Simulation summary

At the DFT (r2SCAN) level, Mo2MnSnN (P4/mmm) shows a CIELAB lightness L* of 80, a CIELAB a* of 0.00, a colour coordinate b* of 5 and a CIELAB chroma of 5.

According to r2SCAN+U, monoclinic Gd3YFe4O12 (Pm, No. 6) has a net magnetic moment μ of 0.3 μ_B/atom.